Si(100)-(2×1), with one OH and one H on each dimer, and every OH on the same side of the row, band of the bend of SiH bonded to three Si (2 modes per cell) at the reacting site before the step O-H* + HfCl4 → O-HfCl3* + HCl, 1.2 nm² cell
functional: PBEsol
intensity-weighted band center in the harmonic approximation: 578 cm^-1

α-cristobalite SiO2(101) surface with 4.9 single silanol groups per nm², band of the O-H stretch of OH bonded to Hf (the 2nd highest in wavenumber of 3 such; one mode per cell) at the reacting site before the step Hf-O-H* + SiCl4 → Hf-O-SiCl3* + HCl (earlier: HfCl4 binds at O-H and loses Cl as HCl, then H2O replaces the grafted group's Cl with OH, releasing HCl (three times)), 1.6 nm² cell
functional: r2SCAN+rVV10
remark: such values missed their lab check in r2SCAN+rVV10
harmonic vibrational frequency: 3852 cm^-1
anharmonic frequency (Morse estimate): 3667 cm^-1
harmonic wavenumber after deuteration (H → D): 2806 cm^-1

β-Si3N4 (P63/m), Hf on Si's site next to Mg on Si's site, charge -2, C1 but nearly Cs symmetry, local vibrational mode: the highest of 4, mostly of atoms other than the defect's Mg
functional: PBEsol at r2SCAN's lattice
harmonic frequency: 1204 cm^-1